DFT results

A (001)-oriented surface of diamond cubic elemental silicon (10.9 Å slab, dangling bonds saturated with H) was studied in PBE, where its electron affinity (EA) equals 3.78 eV.

A (110)-oriented surface of SnSiGe2 [I-42d] (6.2 Å slab, dangling bonds saturated with H) was studied in HSE06@PBE, where its electron affinity (EA) equals 3.06 eV.